DFT results

PBE0-D3(BJ) run on gas-phase reaction RuBr4 → RuBr3 + Br finished: Ru-Br distance to the leaving ligand in the reactant = 2.306 Å, total Wiberg-Mayer bond order to the leaving ligand = 0.95, relaxed force constant of the bond that breaks = 248 N/m, Bader charge on the leaving ligand in the reactant = -0.24 e, electronic dissociation energy to unrelaxed fragments = 270 kJ/mol